First-principles data

Compound, Space group, System, Functional, Remark, Result, measured
Co2Au5Si, Pbam, -, MS0, -, mean density of states in a window of roughly ±0.4 eV centred on EF 0.522 states/eV per atom; spin polarisation near the Fermi level -45.38 %; maximum atom-resolved spin moment 1.783 μ_B, -
SnMoSSe3, Pm, -, r2SCAN+SOC, "doubtful: the average over energy may be far from the value at the Fermi level itself, and can even change the other way", mean density of states in a window of roughly ±0.2 eV centred on EF 0.311 states/eV per atom, -
Cs2MgClI3, Immm, -, HSE06, -, calculated minimum direct energy gap 4.192 eV, -
Sn2GeTeSe3, P1, "P1 configuration, 46% heteroatomic pairs", BEEF-vdW, doubtful: it includes the strain energy of another functional's geometry, ΔE vs. Cm order -7.462 meV/atom, -
Ba2Mo2NO5, P4/mmm, -, HSE06, -, V/N 12.9 Å³ per atom, -
W2Re2S5Te3, P3m1, -, OFR2, -, mean density of states in a window of roughly ±0.4 eV centred on EF 0.359 states/eV per atom, -
BaScSiF, P4/nmm, -, SevenNet-0 (machine-learned potential), -, shear modulus (VRH average) 20.18 GPa; VRH-averaged elastic modulus E 52.92 GPa; C11 64.65 GPa; C12 36.62 GPa; C13 39.28 GPa; C33 61.10 GPa, -
ordered GaAs0.2Sb0.8, I-4, -, GW (G0W0 from r2SCAN), -, calculated band gap 0.97 eV, "GaAs0.2Sb0.8 (alloy, F-43m): band gap 0.68 eV (polycrystal, 300 K, optical)"